BaSrMgPd (R3m), (11-20) surface, 6.9 Å film | GGA-PBEsol | density of states within about 0.2 eV of the Fermi level: 0.775 states/eV per atom
Bi2Se2Te, S atom occupying a Se lattice site (S(Se)) (3-fold site) in a sheet, 7.14% S substitution | r2SCAN+D4 (remark: doubtful) | ionization potential: 5.65 eV
Ni2Pd3CoFe6 (P4mm), Li atom occupying a Pd lattice site (Li(Pd)) (site 2 of 3), 8.33% Li substitution | GGA-PBEsol | lattice constant a: 2.601 Å | lattice constant c: 21.28 Å | mean distance from the doped site to its 12 nearest neighbours: 2.632 Å | change in volume per atom: -0.657 %
CaOCl (C2/m), 2D slab, number of layers: 1 | r2SCAN+D3(BJ) (remark: doubtful) | electron effective mass: 0.84 m_e
HgCd2Te3 (P3m1), neutral Hg-site vacancy (V(Hg)) (site 1 of 2), 36-atom host supercell | HSE | theoretical gap between filled and empty levels: 0.000 eV
WMo2Ru5 (Fmm2), neutral W-on-Ru antisite (site 1 of 3), 32-atom cell | r²SCAN | density of states within about 0.4 eV of the Fermi level: 0.882 states/eV per atom
Sn6Au3Ni2Co (C2/m), (100) face, 6.3 Å thick layer | r²SCAN (remark: doubtful) | density of states within about 0.2 eV of the Fermi level: 0.743 states/eV per atom
PbO (P63mc) | TASK | hole mass (harmonic mean over directions): 1.235 m_e
Ca5ZnO6 (C2/m), (010) surface, 10.0 Å film | GGA-PBEsol | theoretical band gap: 2.11 eV
Na3CrO4 (I-42m), (100) surface, 10.0 Å film | r2SCAN+rVV10 | magnetic moment: 0.12 μB/atom
PdYAs (P31m), Mg atom occupying an As lattice site (Mg(As)) (next to 3 Pd and 6 Y), 1 in every 9 substituted | PET-MAD-S 1.6 (machine-learned potential) | substitution energy: 3.32 eV
PtPdCu2 (Fm-3m), (110) surface, 10.5 Å film | EAM (force field) | surface energy: 1.88 J/m2